Computed values

r2SCAN meta-GGA gives Mg2CoNb2O8 (space group C2/c) a net magnetic moment μ of 0.23 μB/atom.
r2SCAN meta-GGA gives a two-dimensional structure of VSe2 (remark: doubtful) a net magnetic moment μ of 0.36 μB/atom.
DFT (PBEsol) gives MgAgAs-type ErNiSb (-0.75% biaxial strain parallel to (001)) a net magnetic moment μ of 0.95 μB/atom.
DFT-LDA predicts that a two-dimensional structure of VHfS2Se2 has a net magnetic moment μ of 0.17 μB/atom.